Formula  System  Theory  Remark  Internuclear distance of the tungsten-hydrogen bond [Å]  d_min(W–W) [Å]  Maximum W–W bond length [Å]  Shortest W–C bond length to the adsorbate [Å]  Longest surface–adsorbate W–C bond [Å]
adsorbate-free W (110) facet  surface W atom (bonded to H and 10 W, and to 2 C of the adsorbate; 0.1 Å above the adsorbate-free surface's top heavy atom) beside reacted acetic acid (split into C2H4O (on W) and O (on W)), θ = 0.88 nm⁻²  r2SCAN+rVV10  other products may be lower  2.03  2.68  3.22  2.31  2.51